DFT (r2SCAN) predicts that tetragonal LaIrAs [I4_1md, #109] ((100) plane strained biaxially by +2%, remaining dimensions unchanged) has a density of states N(E) averaged over approximately EF ± 0.2 eV of 0.538 states/eV per atom, a strain energy of 15.30 meV atom⁻¹ and an average in-plane stress (σxx + σyy)/2 (tensile > 0) of 5.295 GPa.
DFT (LDA) predicts that A15 Ta3Au [Pm-3n, #223] (ε = +1% along [001], all other strain components zero) has a density of states N(E) averaged over approximately EF ± 0.2 eV of 1.431 states/eV per atom.
DFT (PBEsol) gives CrGe [P213] (+1.5% biaxial strain in the (001) plane) a density of states N(E) averaged over approximately EF ± 0.2 eV of 0.949 states/eV per atom, a spin polarization ratio near the Fermi energy of 34.72 %, a highest spin magnetic moment among all atomic sites of 0.826 μ_B, a strain energy of 5.915 meV atom⁻¹ and an average in-plane stress (σxx + σyy)/2 (tensile > 0) of 4.695 GPa.
r2SCAN+D3(BJ) predicts that SrCaMg4Al2Sn2 [Amm2] has a density of states N(E) averaged over approximately EF ± 0.2 eV of 0.246 states/eV per atom.
hybrid DFT (HSE06) predicts that Ti3Pt2PdIn2Al [Amm2] (remark: doubtful: the average over energy may be far from the value at the Fermi level itself, and can even change the other way) has a density of states N(E) averaged over approximately EF ± 0.2 eV of 0.329 states/eV per atom.
DFT (LDA) predicts that orthorhombic Ti4NiPd [Cmmm, #65] has a density of states N(E) averaged over approximately EF ± 0.2 eV of 0.710 states/eV per atom.
rev-vdW-DF2 gives tetragonal Zr3ScAg4 [I4mm, #107] a density of states N(E) averaged over approximately EF ± 0.2 eV of 0.628 states/eV per atom.
hybrid DFT (HSE06) predicts that orthorhombic La2NiZn [Amm2, #38] has a density of states N(E) averaged over approximately EF ± 0.2 eV of 0.694 states/eV per atom and a Fermi velocity averaged over the Fermi surface of 2.471 10⁵ m/s.